Simulation summary

Task: estimate the MACE-MPA-0 (machine-learned potential) result for WMoIr₂O₈ in Pmmm (remark: doubtful: it relaxed to a cell whose proportions differ from the given one's by over 8%).
Answer: lowest optical phonon frequency at Γ (imaginary shown as negative) 67.65 cm⁻¹

Q: What does PET-OMat-S (machine-learned potential) give for a two-dimensional structure of SnSe₂?
A: The lowest optical phonon frequency at Γ (imaginary shown as negative) is 103.8 cm⁻¹.

Q: What does DFT-PBE give for K₂MgMnF₆ in C2/m?
A: The lowest optical phonon frequency at Γ (imaginary shown as negative) is 81.07 cm⁻¹.

Task: estimate the DFT (r2SCAN) result for TiS in P63/mmc (+0.75% biaxial strain in the (0001) plane).
Answer: lowest optical phonon frequency at Γ (imaginary shown as negative) 242.1 cm⁻¹

Task: estimate the MACE-MPA-0 (machine-learned potential) result for Cu₂GeO₂ in C2/c.
Answer: lowest optical phonon frequency at Γ (imaginary shown as negative) 39.56 cm⁻¹

Q: What does DFT-PBEsol give for rock-salt ScBi in Fm-3m (+1% uniaxial strain along [111])?
A: The lowest optical phonon frequency at Γ (imaginary shown as negative) is 194.9 cm⁻¹.

Task: estimate the PET-OMAD-S (machine-learned potential) result for NbMoRu₂ in P4/mmm (+0.75% biaxial strain parallel to (100)).
Answer: lowest optical phonon frequency at Γ (imaginary shown as negative) 92.79 cm⁻¹

Q: What does DFT-PBE give for rock-salt BaTe in Fm-3m (-2.4% uniaxial strain along [001])?
A: The lowest optical phonon frequency at Γ (imaginary shown as negative) is 84.47 cm⁻¹, the average ε_∞ is 6.059 and the orientationally averaged refractive index in the long-wavelength limit is 2.462.
As measured, unstrained BaTe (Fm-3m) has a refractive index of 2.44 (at 589 nm). As measured, unstrained BaTe (rock-salt, Fm-3m) has an electronic permittivity of 5.66.

Task: estimate the GFN1-xTB (tight binding) result for BP in P-6m2 (+2% biaxial strain in the (0001) plane, other dimensions held).
Answer: lowest optical phonon frequency at Γ (imaginary shown as negative) -238.1 cm⁻¹

Q: What does DFT-PBEsol give for CoAl2 in P-3m1 (at 4 GPa)?
A: The lowest optical phonon frequency at Γ (imaginary shown as negative) is 181.1 cm⁻¹.

Task: estimate the r2SCAN+D3(BJ) result for Hf₂ZrS₆ in P3̄m1 (ε = +1.5% along [11̄00], all other strain components zero).
Answer: lowest optical phonon frequency at Γ (imaginary shown as negative) 19.37 cm⁻¹, average ε_∞ 7.553 and orientationally averaged refractive index in the long-wavelength limit 2.748

Q: What does DFT (r2SCAN) give for Pb₂SeTe in P3m1?
A: The lowest optical phonon frequency at Γ (imaginary shown as negative) is 31.35 cm⁻¹.